First-principles data

When Zn3MnF8 (Cm) is calculated with r2SCAN+U, the rms displacement along one axis at 0 K (Zn) is 0.044 Å, the rms displacement along one axis at 0 K (Mn) is 0.047 Å and the rms displacement along one axis at 0 K (F) is 0.071 Å. When rhombohedral KYO$_{2}$ (R$\bar{3}$m) is calculated with DFT (r2SCAN), the rms displacement along one axis at 0 K (K) is 0.057 Å, the rms displacement along one axis at 0 K (Y) is 0.035 Å and the rms displacement along one axis at 0 K (O) is 0.057 Å. We ran r2SCAN+rVV10 on Sr3TeSe2 (P-3m1) and found that its rms displacement along one axis at 0 K (Sr) is 0.044 Å, its rms displacement along one axis at 0 K (Te) is 0.040 Å and its rms displacement along one axis at 0 K (Se) is 0.045 Å. We ran DFT (r2SCAN) on ZrNbP (Pnma) and found that its rms displacement along one axis at 0 K (Zr) is 0.034 Å, its rms displacement along one axis at 0 K (Nb) is 0.031 Å and its rms displacement along one axis at 0 K (P) is 0.044 Å. We ran r2SCAN+rVV10 on monoclinic AlC$_{4}$N$_{2}$H$_{4}$Br$_{3}$ (C2/c) and found that its rms displacement along one axis at 0 K (Al) is 0.054 Å, its rms displacement along one axis at 0 K (C) is 0.069 Å, its rms displacement along one axis at 0 K (N) is 0.061 Å, its rms displacement along one axis at 0 K (H) is 0.141 Å and its rms displacement along one axis at 0 K (Br) is 0.056 Å. When cubic NaTl$_{2}$RhF$_{6}$ (Fm$\bar{3}$m) is calculated with DFT (r2SCAN), the rms displacement along one axis at 0 K (Na) is 0.061 Å, the rms displacement along one axis at 0 K (Tl) is 0.044 Å, the rms displacement along one axis at 0 K (Rh) is 0.035 Å and the rms displacement along one axis at 0 K (F) is 0.073 Å. We ran DFT (r2SCAN) on triclinic CuIrF$_{6}$ (P$\bar{1}$) and found that its rms displacement along one axis at 0 K (Cu) is 0.042 Å, its rms displacement along one axis at 0 K (Ir) is 0.030 Å and its rms displacement along one axis at 0 K (F) is 0.062 Å. When ZrIr3B4 (P63/m) is calculated with DFT (r2SCAN), the rms displacement along one axis at 0 K (Zr) is 0.032 Å, the rms displacement along one axis at 0 K (Ir) is 0.027 Å and the rms displacement along one axis at 0 K (B) is 0.060 Å.